Calculated properties

HCOOH* → HCO* + OH* on rhodium(111) with a preadsorbed acac layer of 1.3 acac per nm², 1.57 nm² cell, acac: acetylacetonate by rev-vdW-DF2 (remark: this method missed its lab check on clean surfaces' barriers; the barrier may be too high, as the path starts above the reactants' lowest state) => ETS − EIS, with the adsorbed reactant as initial state 0.59 eV, reverse activation barrier from the separately adsorbed products 0.71 eV